First-principles data

GGA-PBEsol gives Hᵢ[0] in 2H-aluminum phosphide (in the phosphorus-rich limit, using a cell of 36 atoms) (remark: doubtful) an E_form of 1.99 eV.
GGA-PBE predicts that the (112̄0) surface plane of CdHgSeTe (space group R3m) (4.6 Å thin film) has an ionisation energy of 5.39 eV.